cyclo[CCHCHCHCH]* → CHCHCHCHC* on the Si-terminated (110) slab of Mo5Si3
functional: optB88-vdW//rev-vdW-DF2
remark: not checked against measurements
energy of reaction with all species adsorbed separately: 0.02 eV

non-crystalline Zn2SiO4, reaction Si-O + NH3 → Si-NH2 + H-O of one molecule with one Si-O bond, at one 1.63 Å bond chosen for a low-energy saddle point, where the Si under attack has 4 O neighbours and the leaving O has 1 Si and 2 Zn, its other bonds lying at 112° and 141° to this one
functional: r2SCAN on r2SCAN+rVV10 geometries
remark: the same calculation in r2SCAN+rVV10 missed its lab check on reaction energies; a learned potential made the glass; other bonds change too; the search is unsure in glasses with a metal; the attacked bond doesn't fully break; includes a lasting rearrangement of the glass
reaction energy relative to the gas-phase molecule and the pristine glass (negative = exothermic): 0.54 eV

otherwise clean germanium (001)-(2×1) surface, reaction SbH* → Sb* + H* (decomposition of an adsorbed fragment; the group's H moves to a surface Ge atom that is two bonds from its site) bridging the two atoms of one dimer (Ge and Ge), 2.56 nm² supercell
functional: r2SCAN+rVV10
remark: not checked against measurements
energy of reaction: 0.06 eV

loss of one H atom from adsorbed CHCHCCH to the Rh(100) surface, leaving CHCCHC* and H*
functional: rev-vdW-DF2
remark: not checked against measurements
energy of reaction with all species adsorbed separately: 0.10 eV

the reaction Cu(CF3C(O)CC(CF3)O)(hfac)* → Cu(hfac)* + CF3C(O)CC(CF3)O* on Al/Cu-terminated θ-CuAl2(101), hfac: hexafluoroacetylacetonate
functional: optB88-vdW//rev-vdW-DF2
remark: this method puts whole depositions too far uphill; the surface itself rearranges
energy of reaction with all species adsorbed separately: -1.64 eV

the reaction cyclo[CCHCHCH(O)CHCH]* + O* → cyclo[CCCHCH(O)CHCH]* + OH* on Ir(100)
functional: optB88-vdW//rev-vdW-DF2
remark: not checked against measurements
energy of reaction with all species adsorbed separately: -0.02 eV

dissociation of Ru(CH3CH(CH2)CH3)Cl3* into RuCl3* and CH3CH(CH2)CH3* on Al/Ru-terminated RuAl(110)
functional: rev-vdW-DF2
remark: this method puts whole depositions too far uphill
energy of reaction with all species adsorbed separately: 0.36 eV

N2H4* → 2 NH2* on (CH3)3CN-precovered Mo(110) (2.9 (CH3)3CN/nm²), supercell area of 1.75 nm²
functional: RPBE//rev-vdW-DF2
remark: not checked against measurements
energy of reaction with all species adsorbed separately: -2.80 eV

AlN(10-10) facet whose top Al atoms each carry one OH and whose top N atoms each carry one H, etch step *Al + *NH + HF(g) + HF(g) → *Al-F + *NH-H + HF(g) (HF splitting its H-F bond over Al and NH, with a second HF as the proton's relay), cell area 0.93 nm²
functional: rev-vdW-DF2//r2SCAN+rVV10
remark: not checked against measurements; other bonds change too; the surface is metastable, as it has a lower form
ΣE(isolated products) − ΣE(isolated reactants): -0.07 eV
reaction energy from separated reactants to adsorbed products: -0.74 eV
E_des of the gaseous product: 0.67 eV

non-crystalline Zr2Al2O7, reaction Al-O + HCl → Al-Cl + H-O of one molecule with one Al-O bond, attack on Al in one AlO5 unit, breaking a representative 2.08 Å bond to O with 2 Al and 2 Zr neighbors at 91°, 94° and 109° to that bond
functional: r2SCAN+rVV10
remark: this method missed its lab check on reaction energies; a learned potential made the glass; other bonds change too; the search is unsure in glasses with a metal; the molecule falls apart with no barrier
reaction energy relative to the gas-phase molecule and the pristine glass (negative = exothermic): 1.82 eV

dissociation of adsorbed CH3CCHC(CH2)O into adsorbed CH2C(O)CHC and CH3 on the Al-terminated Ni2Al3(10-11) surface
functional: rev-vdW-DF2
remark: not checked against measurements
energy of reaction with all species adsorbed separately: -0.84 eV

the reaction WF6* + Si(CH3)3* → WF5* + SiF(CH3)3* on W(110)
functional: r2SCAN+rVV10//rev-vdW-DF2
remark: this method puts whole depositions too far uphill; an adsorbed state has a lower form, perhaps behind a barrier
energy of reaction with all species adsorbed separately: -1.47 eV

the reaction CH3OH* → CH2OH* + H* on Ru(10-15) precovered with 1.2 chd per nm², 1.69 nm² cell, chd: 1,3-cyclohexadiene
functional: optB88-vdW//rev-vdW-DF2
remark: not checked against measurements
energy of reaction with all species adsorbed separately: -0.23 eV

reaction Ti(N(CH3)2)CpN* → Ti(N(CH3)2)(Cp)* + N* on N/Ti-terminated TiN(100)
functional: RPBE//rev-vdW-DF2
remark: this method puts whole depositions too far uphill
energy of reaction with all species adsorbed separately: 2.56 eV

reaction Ti(CH3)2(Cp)* → Ti(CH3)(Cp)* + CH3* on Si/Ti-terminated Ti5Si3(0001)
functional: optB88-vdW//rev-vdW-DF2
remark: this method puts whole depositions too far uphill; the program warned about an electronic state
energy of reaction with all species adsorbed separately: -0.85 eV

reaction AlH(Cp)* → Al(Cp)* + H* on Al-terminated D023-ZrAl3(110)
functional: r2SCAN+rVV10//rev-vdW-DF2
remark: this method puts whole depositions too far uphill
energy of reaction with all species adsorbed separately: -0.01 eV

clean MgO(100) surface, ligand transfer O* + Hacnac → O-H* + acnac* (acnac = 4-iminopent-2-en-2-olate), which hands acnac to a top Mg atom (originally bonded to 5 O), 1.41 nm² supercell
functional: rev-vdW-DF2//r2SCAN+rVV10
remark: not checked against measurements; the ligand ends on another atom
reaction energy referenced to the separated reactants: -0.63 eV

fluorinated anatase TiO2(101), with 5.2 terminal F and 5.2 bridging F per nm², etch step *TiF2 + *O + HF(g) + H2O(g) → *TiF2-F + *O-H + H2O(g), where F is shared with Ti (HF splitting its H-F bond over TiF2 and O, with H2O as the proton's relay), 1.16 nm² supercell
functional: RPBE//r2SCAN+rVV10
remark: not checked against measurements; the product is barely a minimum
reaction energy from the separated reactants to the adsorbed products, before desorption: 1.03 eV
energy to desorb the gaseous product: 0.26 eV

CCH2NH2(ads) → CCHNH2(ads) + H(ads) on CoSi2(110) with mixed Co/Si termination
functional: RPBE//rev-vdW-DF2
remark: not checked against measurements
energy of reaction with all species adsorbed separately: 0.08 eV

clean GaAs(001)-β2(2×4), reaction CBr4(g) → CBr3* + Br* (dissociative adsorption) at the two atoms of one dimer (bare As and bare As), at a top dimer, A_cell = 2.55 nm²
functional: HSE06-D3(BJ)//r2SCAN+rVV10
remark: not checked against measurements
energy of reaction, from isolated reactants to product: -1.47 eV

reaction Co(cyclo[C(CHCH3)CHCHCHCH])(EtCp)* → Co(EtCp)* + cyclo[C(CHCH3)CHCHCHCH]* on Co(0001)
functional: optB88-vdW//rev-vdW-DF2
remark: this method puts whole depositions too far uphill; an adsorbate's ring lies on the surface, and has nearly left its metal
energy of reaction with all species adsorbed separately: -0.76 eV

the reaction Si3H8* → SiH3SiHSiH3* + H* on Si-terminated MnP-type RhSi(011) (axes b < a < c) precovered with 4.4 CH2CHCH2 per nm², 1.58 nm² cell
functional: RPBE//rev-vdW-DF2
remark: not checked against measurements; the layer rearranges into a higher form than its reference, and a lower one may exist; a pose with a barely broken bond is lower; an adsorbed state may be short-lived
energy of reaction with all species adsorbed separately: 1.39 eV

dissociation of adsorbed CH3CHCH into adsorbed CH3CCH and H on Ni/Si-terminated NiSi(010) (b < a < c setting)
functional: optB88-vdW//rev-vdW-DF2
remark: not checked against measurements
energy of reaction with all species adsorbed separately: -0.16 eV

bond scission in SiHBr2* yielding SiBr2* + H* on Si-terminated HfSi(210) (axes chosen so that b < c < a)
functional: RPBE//rev-vdW-DF2
remark: not checked against measurements
energy of reaction with all species adsorbed separately: 0.25 eV

otherwise clean silicon (001)-(2×1) surface, reaction SiH2Cl* → SiH2* + Cl* (decomposition of an adsorbed fragment; the group's Cl moves to a surface Si atom that is three or more bonds from its site, and its Si atom bonds to a surface Si atom that is two bonds from its site) at the two atoms of one dimer (Si-SiH2Cl and Si-Cl), 2.36 nm² supercell
functional: HSE06-D3(BJ)//r2SCAN+rVV10
remark: not checked against measurements; a state with two lone dangling bonds may have a lower, spin-polarized form; the reference surface relaxed to a lower form
energy of reaction: -0.49 eV

the reaction SiH3CH3* → CH3* + SiH3* on Si-terminated Mo3Si(110) precovered with 3.7 PF3 per nm², 1.35 nm² cell
functional: RPBE//rev-vdW-DF2
remark: not checked against measurements; the layer rearranges into a higher form than its reference, and a lower one may exist
energy of reaction with all species adsorbed separately: 0.47 eV

reaction Mo((CH3)3CN)2(N(CH3)2)2* + H* → Mo((CH3)3CN)2(N(CH3)2)* + HN(CH3)2* on Mo/Si-terminated tetragonal MoSi2(110)
functional: r2SCAN+rVV10//rev-vdW-DF2
remark: this method puts whole depositions too far uphill
energy of reaction with all species adsorbed separately: -1.50 eV

amorphous Si3N4 with 4.3 NH2 and 4.3 NH per nm², etch step (*N)3Si(NH2) + HCl(g) → (*N)2SiCl(NH2) + *NH (HCl breaking the Si-N back bond), one Si at the site coordinated before the step to N at 1.73, 1.73, 1.79 and 1.79 Å, 1.16 nm² simulation cell
functional: ωB97M-V//r2SCAN+rVV10
remark: not checked against measurements; one patch of a glass that a learned potential made; one site of one small amorphous model; the surface is metastable, as it has a lower form
lowest reaction energy found among the sites, separated reactants to product: -1.42 eV

amorphous Hf2Si2O5N2, reaction Si-N + H2 → Si-H + H-N of one molecule with one Si-N bond, at one 1.68 Å bond picked for a low transition state, with the attacked Si bonded to 2 O and 2 N, and the leaving N to 2 Si and 1 Hf at angles of 121° and 128° to the bond
functional: r2SCAN on r2SCAN+rVV10 geometries
remark: the same calculation in r2SCAN+rVV10 missed its lab check on reaction energies; a learned potential made the glass; other bonds change too; the search is unsure in glasses with a metal; the attacked bond doesn't fully break
reaction energy relative to the gas-phase molecule and the pristine glass (negative = exothermic): 0.48 eV

CHCHCH* → C2H2* + CH* on the Si/Ti-terminated C54-TiSi2(131) surface, indexed with a < b < c
functional: r2SCAN+rVV10//rev-vdW-DF2
remark: not checked against measurements
energy of reaction with all species adsorbed separately: -0.16 eV

(100)-(2×1) Si0.5Ge0.5 with one F on each dimer atom, etch step (*Ge)(*Si)(*SiF)GeF + F(g) → (*Ge)(*Si)GeF2 + *SiF• (F• breaking the Ge-Si dimer bond, from the Ge side), at a site where one Ge atom starts bonded to F at 1.74, Si at 2.40, Si at 2.47, Ge at 2.44 Å, 1.22 nm² cell
functional: r2SCAN+rVV10
remark: not checked against measurements; one random arrangement of the alloy
reaction energy referenced to the separated reactants: -3.28 eV

dissociation step *Pt(CH3)2(CO) → *Pt(CH3)2 + *CO on the (111) facet of Pt
functional: optB88-vdW//rev-vdW-DF2
remark: this method puts whole depositions too far uphill
energy of reaction with all species adsorbed separately: -0.21 eV